Simulation summary

Al4NPSbAs in I-4
functional: r²SCAN
remark: without LO-TO splitting
highest zone-center phonon: 588 cm-1

NaAcPb2Se3S in Immm
functional: HSE
remark: doubtful: it includes the strain energy of another functional's geometry
energy of mixing from NaAcPb2S4 and NaAcPb2Se4 in the I4/mmm structure: 2.573 meV/atom

CdZnSeTe in Pmm2, +2% biaxial strain in the (001) plane
functional: Stillinger-Weber (force field)
energy relative to the unstrained cell: 5.061 meV/atom
mean in-plane stress, positive in tension: 1.436 GPa

Ta-Ni-Al compound TaNi4Al5 in P4/mmm
functional: r²SCAN
density of states within about 0.2 eV of the Fermi level: 0.370 states/eV per atom

Rb2AuH in R-3m
functional: PET-MAD-S 1.6 (machine-learned potential)
remark: without LO-TO splitting
highest zone-center phonon: 530 cm-1

β-cristobalite silica in I-42d, [110], [001] shear strain component = +4.5%
functional: N12
energy relative to the unstrained cell: 3.421 meV/atom
shear stress: 2.071 GPa

Ti-Nb-Ir compound Ti2NbIr9 in P-3m1
functional: PET-OMAD-S (machine-learned potential)
volume: 14.2 Å³/atom

Pd-Zn compound PdZn7 in Fm-3m
functional: TPSS
density of states within about 0.2 eV of the Fermi level: 0.235 states/eV per atom

sodium iridium fluoride (NaIrF6) in R-3, +1.5% uniaxial deformation along [1-100]
functional: GGA-PBEsol
magnetic moment: 0.25 μB/atom

BeS in P-3m1
functional: HSE06+D3
theoretical smallest direct gap: 5.854 eV

KSc2BiO6 in R3, at 8 GPa
functional: GW (G0W0 from HSE06)
theoretical band gap: 3.69 eV

NaCl-type hafnium carbide
functional: r²SCAN
density of states within about 0.4 eV of the Fermi level: 0.123 states/eV per atom

tin silicide (SnSi3) in P2/m
functional: WC
volume: 23.2 Å³/atom

calcium strontium fluoride (CaSrF2) in R-3m
functional: vdW-DF3-opt1
density of states within about 0.2 eV of the Fermi level: 0.478 states/eV per atom
mean Fermi velocity: 2.460 10⁵ m/s

indium nitride in F-43m, +1% uniaxial deformation along [110]
functional: HSE
theoretical band gap: 0.44 eV
experimental value: unstrained InN (zincblende, F-43m): band gap 0.61 eV (direct)

sodium platinum iodide (Na2PtI6) in R-3, -3% uniaxial deformation along [11-20]
functional: rVV10
lowest optical phonon at the zone centre (negative if imaginary): 35.34 cm⁻¹